Calculated properties

Q: What does HSE06 give for a self-trapped-hole peroxide center with net charge +2 in amorphous In-Zn mixed oxide ([In]:[Zn] = 2:1) (within a few Å of an O site at EV, initially d(O–Zn) = 1.88, 1.90 Å and d(O–In) = 2.05 Å) (remark: a learned potential made the glass; not checked against measurements, and a related check on crystals missed; a single hole may be bound too weakly; one site in one model; includes a lasting rearrangement of the glass; a lower form of another sort isn't counted)?
A: The effective correlation energy U is -1.05 eV.

Q: What does DD-r²SCAN give for a Sc–vacancy defect pair (ScGa–VN) in wurtzite GaN (P6₃mc, #186) (spin magnetic moments of 1 and 2 μB in charge states 0 and -1, respectively) (remark: the spin is unsure)?
A: The transition level above valence band (0/-1) is 3.29 eV and the transition level below conduction band (0/-1) is 0.40 eV.

Task: estimate the HSE06 on r²SCAN geometries result for an H atom (neighbours In at 1.81 Å (which has 4 O); nearest O at 2.55 and 2.66 Å) at an O vacancy holding one H (charge +1; as H on metal; the missing O was bonded to 3 In and 1 Ga; nearest metals In at 1.9 Å, In at 2.5 Å, In at 2.6 Å, Ga at 2.7 Å and Zn at 3.0 Å) in amorphous InGaZnO_x (In/Ga/Zn molar ratio 1/2/1) (remark: such values missed their lab check, which had only other elements; a learned potential made the glass; includes a lasting rearrangement of the glass).
Answer: quadrupole coupling C_Q of ²H 0.055 MHz and field-gradient asymmetry η 0.12

Q: What does r2SCAN give for a Zn atom (bonded to 4 O; 2.46 Å from the defect) at interstitial H (charge -1; as a hydroxyl; nearest metals Zn at 2.4 Å, Zn at 2.4 Å, Zn at 2.5 Å, Zn at 2.5 Å and Ga at 2.6 Å) in low-density a-InGaZnO₄ (ρ = 4.75 g/cm³) (remark: not checked against measurements; a learned potential made the glass; it may ionize in a larger cell; metals trap two of the electrons, and in HSE06 such forms are almost never as stable as charge +1; without the cell's charged background, about 0.2 eV higher per unit of positive charge; with the core hole its sign may differ)?
A: The initial-state Zn 1s binding-energy shift (relative to its element's mean in the defect-free film) is 0.12 eV and the initial-state Zn 1s binding-energy shift (relative to the same atom without the defect) is 0.04 eV.

Task: estimate the r²SCAN+rVV10 on rev-vdW-DF2 geometries result for an ordered monolayer of the carboxylic acid C12H24O2 (R-COOH → RCOO* + H*, R = undecyl, H* on a surface anion) on clean anatase TiO₂(101) surface (grafting density 3.45 molecules/nm², 2 per simulation cell) (remark: this kind of calculation missed its lab check; such changes were mostly too negative).
Answer: change in work function on coating (the step in the vacuum level, with no band bending) -1.04 eV

Task: estimate the r2SCAN result for Si replacing Ga, plus added H, near the interface of an amorphous HfO₂ layer on amorphous InGaZnO₄ (in the amorphous InGaZnO₄, 2.8 Å away from interface 1) (remark: one site in one model; shallow levels aren't counted; includes a wider rearrangement of the stack).
Answer: stable charge across the gap of amorphous InGaZnO4 2 e

Q: What does HSE06-D3(BJ)//r²SCAN+rVV10 give for the reaction O-H* + InMe3 → O-InMe2* + CH4 (first ligand exchange) on α-cristobalite SiO₂(101) terminated by 4.9 non-geminal single silanol groups per nm² (slab model with a 1.63 nm² lateral cell) (remark: not checked against measurements)?
A: The adsorption energy before reaction (negative if bound) is -0.90 eV, the reaction energy (from the separated reactants to the separated products) is -1.81 eV, the reaction energy (from the separated reactants to the adsorbed products, before desorption) is -1.98 eV and the desorption energy of the gaseous product is 0.17 eV.

Task: estimate the r²SCAN+rVV10 result for MoF6 adsorbed on amorphous Si2N2O with 1.7 NH2, 3.4 OH and 3.4 NH per nm² (1.18 nm² cell) (remark: includes a surface proton's move; one patch of a glass that a learned potential made; the slab has a lower form).
Answer: shortest distance from the molecule's Mo to the surface's O 1.83 Å, shortest distance from the molecule's F to the surface's H 1.54 Å, elongation of the molecule's most stretched Mo-F bond on adsorption 10 % and net Bader charge of the adsorbed molecule -0.54 e

Q: What does RPBE ΔSCF on r²SCAN+rVV10 geometries give for a Mo atom (bonded to 6 F, and to Ir of the surface) of intact adsorbed MoF6 on clean Ir(111) (surface coverage 0.98 nm⁻²) (remark: its lab check passed, but had no case like this; partly dissociated, with a bond stretched by over 18%; its calibration, in a metal, may not carry over; less sure for a transition metal in a compound)?
A: The core-level Mo 3d5/2 binding energy (from the Fermi level, calibrated to one measured line) is 230.64 eV.

Q: What does PBEsol + Boltzmann transport with a constant mean free path give for LaNiPO (P4/nmm, #129) (r²SCAN geometry) (remark: the same calculation in r2SCAN missed its lab check; so anisotropic that a polycrystal's value can lie far from the mean; numerically unsure, as it hardly conducts in one direction)?
A: The apparent carrier density from the size of the mean Hall coefficient at 295 K is 28.9 ×10²² cm⁻³.

Q: What does r²SCAN+rVV10 give for tetragonal (P42/nmc) ZrO2 with La on 12.5% of the cation sites and compensating vacancies on 3.12% of the O sites (clamped to the polar phase's (111) plane at -2% biaxial strain, in its own lowest orientation, one quasi-random Zr28La4O62 cell) (remark: the tetragonal cell is distorted, and is tetragonal only on average)?
A: The volume per cation site is 34.58 Å³ and the mean in-plane stress (positive if tensile) is -2.6 GPa.

Task: estimate the ωB97M-V/SMD//B3LYP-D4 result for the splitting of the Si–Br bond in Si(SiH₃)₃–Br (a cluster mimicking Si after halogen-based etching) on reaction with HF under aqueous conditions (1 further explicit water, etchant at 1 mol/L, associative path) (remark: this method missed its lab check).
Answer: Gibbs energy of the reactant complex relative to the separated reactants (25 °C) 31.2 kJ/mol, Gibbs energy of the first transition state relative to the separated reactants (Si-F forms and H transfer, 25 °C) 35.0 kJ/mol, Gibbs energy of the intermediate relative to the separated reactants (adduct, 25 °C) 30.9 kJ/mol and Gibbs energy of the product complex relative to the separated reactants (25 °C) 21.6 kJ/mol

Q: What does rev-vdW-DF2 give for splitting of Ru(CO)₄* into Ru(CO)₃* and CO* on the (0001) face of ruthenium with preadsorbed hydrogen at 3.9 × 10¹⁴ cm⁻² (slab area 1.02 × 10⁻¹⁴ cm² per cell) (remark: this method missed its lab check on clean surfaces' barriers; the search may have missed a lower arrangement of the layer; an earlier saddle may be higher; the clean surface's value is doubtful)?
A: The energy of the transition state less that on the clean surface, both relative to the gas is 0.13 eV.

Q: What does r²SCAN ΔSCF on r²SCAN+rVV10 geometries give for a Cl atom (bonded to B; one of 3 alike) of intact adsorbed BCl3 on OH/H-terminated Si(100)-(2×1) (one of each per dimer, all OH on the same side of the dimer row) (surface coverage 0.85 nm⁻²) (remark: its lab check passed, but had no case like this; at best metastable, as a reacted form is lower)?
A: The core-level Cl 2p3/2 binding energy (from the vacuum level of the adsorbate-free surface, calibrated to one measured line) is 203.53 eV.

Task: estimate the transition-state theory on r²SCAN+rVV10 (no better than guessing on published processes) result for the initial uptake of Mo(CO)6 after the inhibitor (dimethylamino)trimethylsilane (100 Pa; a full layer wherever it stays) on bare Mo(110) versus amorphous SiO2 with 4.1 OH per nm² (precursor at 10 Pa) (remark: this method missed its lab check on sticking probabilities; first steps on ideal surfaces, not a film's selectivity; one patch of a glass that a learned potential made; the slab has a lower form; this approach missed its lab check on selectivity; uptake on Mo(110) is rough; uptake on SiO2 is rough).
Answer: log10 of the uptake rate on Mo(110) over that on SiO2 (150 °C) 15.2 and log10 of the uptake rate on Mo(110) over that on SiO2 (250 °C) 12.0

Task: estimate the r²SCAN ΔSCF on HSE06 geometries result for a C atom (bonded to 1 C at 1.65 Å and 3 Si at 1.92 to 1.93 Å; bonded to the added C; 6.3 Å into the 4H-SiC from the interface at the Si face (0001) of 4H-SiC) at C on Si's site (charge 0; 5.8 Å into the 4H-SiC from the interface at the Si face (0001) of 4H-SiC) in a stack of nitrided SiO2 on the polar faces of 4H-SiC (remark: atoms' shifts narrowly missed their lab check; one small model of the interface).
Answer: core-level C 1s binding-energy shift (relative to the mean line inside the 4H-SiC without the defect) 0.64 eV

Q: What does r²SCAN-D4//ωB97X-D3(BJ) give for the gas-phase electron-impact dissociative ionization e + In(NCO)₂ → In(NCO)⁺ + NCO + 2e (remark: not checked against measurements)?
A: The thermochemical threshold energy at 0 K is 11.17 eV.

Task: estimate the transition-state theory on r²SCAN+rVV10 result for the reaction Si-C + HF → Si-F + H-C of one molecule with one Si-C bond in hydrogenated amorphous silicon carbide (SiC:H) with 42% H (modelled as Si40C44H60) (at one 1.91 Å bond picked for a low product, with the attacked Si bonded to 1 H and 3 C, and the leaving C to 1 H and 3 Si at angles of 101°, 103° and 131° to the bond) (remark: not checked against measurements; the glass is a bond-switching model; no tunnelling or back reaction).
Answer: log10 of the prefactor in s⁻¹ (including the zero-point term, 25 °C) 14.5, log10 of the rate constant in s⁻¹ (once the molecule is beside the bond, 400 °C) 2.5, log10 of the rate per bond in s⁻¹ (in equilibrium with the gas at 1 bar, 400 °C) -2.2, log10 of the prefactor in s⁻¹ (including the zero-point term, 400 °C) 13.4, log10 of the rate constant in s⁻¹ (once the molecule is beside the bond, 900 °C) 6.8 and log10 of the rate per bond in s⁻¹ (in equilibrium with the gas at 1 bar, 900 °C) 1.3

Task: estimate the RPBE ΔSCF on r²SCAN+rVV10 geometries result for a Cl atom (bonded to Al) of intact adsorbed AlCl3 on bare Al(111) (coverage 0.91 per nm²) (remark: not checked against measurements; a charge-transfer final state, so the main line may lie higher).
Answer: core-level Cl 2p3/2 binding-energy shift (relative to Cl bonded to Al in gaseous AlCl3, after adding the adsorbate-free surface's work function) -3.39 eV

Q: What does RPBE give for Ni incorporated on the Ru sublattice (NiRu) in ruthenium silicide RuSi (Pm3̄m, #221) (remark: not checked against measurements)?
A: The formation energy relative to that of Ni's most stable site (extreme Ru-rich limit, where a native defect costs no energy) is 0.28 eV, the formation energy relative to that of Ni's most stable site (extreme Si-rich limit, where a native defect costs no energy) is 0.00 eV and the formation energy relative to that of Ni's most stable site (chemical potentials midway between their two extremes) is 0.00 eV.

Task: estimate the RPBE//rev-vdW-DF2 result for rhombohedral B₁₃N₂ (remark: not checked against measurements; has imaginary modes).
Answer: formation energy (from α-boron and N₂ gas) -0.2 eV/atom

Task: estimate the rev-vdW-DF2 result for H transfer from adsorbed CHNH₂ to the Si/Ti-terminated C54-TiSi₂(131) surface (unit cell with a < b < c) to give CNH₂* and H* (remark: not checked against measurements).
Answer: reaction energy (each species adsorbed separately) 0.20 eV

Q: What does one-shot HSE06 on r²SCAN+rVV10 orbitals and geometries give for a free-standing (100) slab of tetragonal (P42/nmc) HfO₂ with 10 cation layers (pristine surface, indexed using lattice parameters 3.6, 3.6 and 5.2 Å) (remark: this method missed its lab check; it may have no barrier to the lower form; only metastable; the k-mesh can miss a band edge)?
A: The ionisation energy (from the bulk band edge, mean of both faces) is 7.91 eV.

Q: What does rev-vdW-DF2//r²SCAN+rVV10 give for the etch step (*N)2(*NH)SiF + HF(g) + NH3(g) → (*N)(*NH)SiF2 + *NH + NH3(g) (HF breaking the Si-N back bond (to *N), with NH3 as the proton's relay) on β-Si₃N₄(0001) slab capped with 6.0 OH/nm² and 6.0 NH/nm² (simulation box with 1.50 nm² in-plane area) (remark: not checked against measurements; a better way to the gas may need less; the surface is metastable, as it has a lower form)?
A: The desorption energy of the gaseous product is 0.44 eV.

Q: What does ωB97M-V//ωB97X-D3(BJ) give for the reaction WI₆(g) + e⁻ → WI₅⁺(g) + I⁻(g) + e⁻ (remark: not checked against measurements; a ground state's spin is unsure; the neutral has a lower form)?
A: The thermochemical threshold energy at 0 K is 5.48 eV.

Task: estimate the transition-state theory on optB88-vdW//r²SCAN+rVV10 result for the reaction Ru(dmbd)(CO)3 → C9H9O3Ru* + H* (by C-H scission; Ru(dmbd)(CO)3 = tricarbonyl(2,3-dimethylbutadiene)ruthenium) on wurtzite CoO(0001) with 5.7 bridging OH per nm² (a model of cobalt's native oxide) (1.40 nm² cell, gas at 10 Pa) (remark: r2SCAN+rVV10 missed its lab check on sticking probabilities; a lower path may exist; this method nearly closes the oxide's gap; with estimated vibrations).
Answer: log10 of the rate constant of the reaction from the adsorbed state in s⁻¹ (250 °C) 2.7

Task: estimate the r2SCAN result for SiC (F4̄3m, #216) ([110] tensile deformation with full transverse and shear relaxation).
Answer: strain energy (at 15% tensile strain) 260.6 meV/atom, strain energy (at 17.5% tensile strain) 336.0 meV/atom, strain energy (at 20% tensile strain) 415.3 meV/atom, strain energy (at 22.5% tensile strain) 496.9 meV/atom, strain energy (at 25% tensile strain) 579.5 meV/atom and strain energy (at 27.5% tensile strain) 662.0 meV/atom

Q: What does LAK on r²SCAN geometries give for a Zn atom (neighbours O at 1.82, 1.89 and 1.97 Å; nearest metal Ga at 2.81 Å; 2.3 Å from the defect) at an O vacancy (charge +2; the missing O was bonded to 4 Zn; nearest metals Zn at 2.2 Å, Zn at 2.3 Å, Zn at 2.5 Å, Zn at 2.6 Å and Zn at 2.7 Å) in amorphous InGaZnO_x (In/Ga/Zn molar ratio 1/3/6) (remark: such values missed their lab check; a learned potential made the glass)?
A: The quadrupole coupling C_Q of ⁶⁷Zn is 52.3 MHz and the field-gradient asymmetry η is 0.58.

Q: What does PBEsol give for polar orthorhombic (Pca21) HfO2 with Zr on 50% of the cation sites (stress-free, one quasi-random Hf16Zr16O64 cell, uniform polarization reversal through the tetragonal structure) (remark: the same calculation in r2SCAN+rVV10 missed its lab check; real films switch at far lower fields)?
A: The intrinsic coercive field from the path's steepest slope (forward) is 14.3 MV/cm and the intrinsic coercive field from the path's steepest slope (backward) is 14.3 MV/cm.

Q: What does rev-vdW-DF2 give for the niobium oxide NbO (Pm3̄m, #221) (remark: has imaginary modes)?
A: The shortest Nb-Nb distance is 2.982 Å, the shortest Nb-O distance is 2.109 Å and the shortest O-O distance is 2.982 Å.

Task: estimate the CCSD(T)//ωB97X-D3(BJ) result for the gas-phase dissociation GeMeBr2 → GeBr2 + CH3 (remark: not checked against measurements).
Answer: bond dissociation energy at 0 K 1.30 eV

Task: estimate the HSE06 result for a silicon vacancy (V_Si) in the vicinity of the Si(111)-SiO₂ interface (site bonded to 1 O + 3 Si, 0.9 Å into Si from interface 1) (remark: one site in one model).
Answer: net spin moment (charge state 0) 0.00 μB and shortest distance across the vacancy, O-Si (charge state 0) 1.71 Å